DFT results

According to LDA, ScSbSe2S (Pm) (remark: doubtful: it includes the strain energy of another functional's geometry) has an E_form of -1.03 eV per atom.